Mo gate electrode on a-HfSiO₄ by r2SCAN (remark: a learned potential made the glass; this method failed a lab check: effective work function on HfO₂) => effective work function 4.04 eV
MgPt gate electrode on a-Al₂O₃ by r2SCAN (remark: a learned potential made the glass; this method failed a lab check: effective work function on HfO₂) => effective work function 3.79 eV
Mg on amorphous ZrO2 by r2SCAN (remark: a learned potential made the glass; this method failed a lab check: effective work function on HfO₂) => effective work function 3.50 eV
AuPt on amorphous HfO2 by r2SCAN (remark: a learned potential made the glass; this method failed a lab check: effective work function on HfO₂) => effective work function 5.07 eV